Crystal & Space group & Case & Functional & Remark & Result \\
\hline
gas-phase dissociation CNMe → CN + CH3 & - & parent molecule: methyl isocyanide & PBE0-D3(BJ)//ωB97X-D3(BJ) & not checked against measurements & bond cleavage energy at 0 K 4.37 eV \\
(100) surface of Si0.5Ge0.5 in the 2×1 reconstruction with one Cl at each end of every dimer & - & etch step (*Si)GeCl3 → *SiCl + GeCl2(g) (GeCl2 leaving; once the site has reacted with 2 HCl), at the Ge that starts bonded to Cl at 2.15, Cl at 2.16, Cl at 2.16 and Si at 2.45 Å, whose 2.16 Å bond breaks, whose 2.45 Å bond breaks, 1.22 nm² cell & transition-state theory on HSE06-D3(BJ)//r2SCAN+rVV10 & r2SCAN+rVV10 missed its lab check on barriers; includes the strain of a crowded layer; one random arrangement of the alloy & common logarithm of the barrier-crossing rate coefficient in s⁻¹ at 25 °C -2.4; common logarithm of the barrier-crossing rate coefficient in s⁻¹ at 250 °C 4.2; common logarithm of the barrier-crossing rate coefficient in s⁻¹ at 600 °C 7.7 \\
Ru & P63/mmc & H interstitial migration & r2SCAN+rVV10 on rescaled r2SCAN geometries & the same calculation in r2SCAN missed its lab check on activation energies & 3D migration energy barrier Em without zero-point correction 0.70 eV; Em for 3D diffusion (incl. r2SCAN ZPE) 0.74 eV \\
α-quartz SiO2 & P3221 & C_Si–Cu_i, charge +2, spin 1/2, about C1 symmetry, nucleus: O with 1 Si at 1.61 Å and 1 Cu at 1.80 Å, 1.8 Å from the atom with the most spin & HSE06 & - & isotropic ¹⁷O HFCC -13.9 MHz; oxygen-17 anisotropic hyperfine constant b, defined by A∥ = a + 2b -21.2 MHz; net unpaired spin inside the atomic Voronoi polyhedron 0.121 electrons; s contribution to the site's PAW-sphere spin magnetisation 0.002 electrons; atomic p spin population ρp (PAW sphere) 0.097 electrons \\
NH2/NH-terminated β-Si3N4(0001) (6.0 NH2 nm⁻², 6.0 NH nm⁻²) & - & reaction N-Ta(NMe2)4* + NH3 → N-Ta(NH2)(NMe2)3* + HNMe2 (co-reactant's ligand exchange; following N-H* + Ta(NMe2)5 → N-Ta(NMe2)4* + HNMe2; the grafted Ta is bonded to one NH of the surface), 1.50 nm² cell & r2SCAN+rVV10 & not checked against measurements & ΔE_ads before reaction (negative if bound) -0.35 eV; net reaction energy including product desorption, from separated reactants to separated products -0.12 eV; ΔE_rxn from the separated reactants to the separated products, at the most favourable site found -0.22 eV; reaction energy to the adsorbed product state, referenced to the separated reactants, before desorption -0.29 eV; product desorption energy 0.17 eV \\
the gas-phase dissociative electron attachment e⁻ + MoO(Me-amd)2 → MoO(Me-amd) + Me-amd⁻ & - & Me-amd: N,N'-dimethylacetamidinato & PBE0-D3(BJ)//ωB97X-D3(BJ) & not checked against measurements & minimum energy thermochemically required for the reaction at 0 K 2.92 eV \\
low-density amorphous InGaZnO4 (4.75 g/cm³) & - & O atom (bonded to 2 In, 1 Ga and 1 Zn; 2.65 Å from the defect) at an O vacancy holding one H (charge -1; as H on metal; the missing O was bonded to 1 In, 1 Ga and 2 Zn; nearest metals Zn at 1.7 Å, Ga at 2.0 Å, Zn at 2.3 Å, In at 2.5 Å and Zn at 3.2 Å) & LAK on r2SCAN geometries & such values missed their lab check; a learned potential made the glass; it may ionize in a larger cell; metals trap two of the electrons, and in HSE06 such forms are almost never as stable as charge +1 & ¹⁷O QCC (C_Q) 2.43 MHz \\
V_N near the interface of SiO2 and Si3N4, with SiO2 on top & - & 1.1 Å into the amorphous SiO2 from interface 1 & r²SCAN & one site in one model; shallow levels aren't counted; the defect moves or rebonds away from this site; probably a metastable form & energetically favored charge state with the Fermi level at the top of the valence band of amorphous Si3N4 1 e; equilibrium charge state at EF = EC in a-Si3N4 -1 e \\
third transition state in the aqueous cleavage of the Ge-Si bond of Ge(SiH3)F2-SiH3 (a cluster model of SiGe) by F⁻ & - & 3 further explicit waters, etchant at 1 mol/L, associative path; at this point: Ge-Si breaks & ωB97M-V/SMD//B3LYP-D4 & - & bond order (Wiberg) of the Ge–Si linkage to the departing fragment 0.14; IAO atomic charge at the Ge centre 1.39 e; IAO charge q(Si) of the leaving atom -0.26 e \\
wurtzite AlN alloyed with Ca and Hf at 16.7% and 16.7% of the cation sites, respectively & - & (0001) film at -3% biaxial strain, one quasi-random Al32Ca8Hf8N48 cell & PBEsol & the same calculation in r2SCAN+rVV10 missed its lab check & ε∞,⊥ 5.44; ε∞,∥ 5.63 \\
C & Fd-3m & N_i defect, charge -1 & r²SCAN & - & on-site force constant of N along the softest direction 12.2 eV/Å²; N self-force constant in the principal direction of intermediate stiffness 73.5 eV/Å²; on-site spring constant k_max of nitrogen in the direction of greatest stiffness 101 eV/Å² \\
HfZrO4 & P21 & Si_O defect, an ordered alloy, on the 2a site with 2 Zr + 1 Hf + 1 O neighbours at a mean 2.21 Å, with the pure elements as reservoirs & rev-vdW-DF2 with HSE06 band edges & an unsure finite-size correction; not checked against measurements & formation energy for EF in the middle of the band gap 6.69 eV; stable charge state q at midgap EF 6 e \\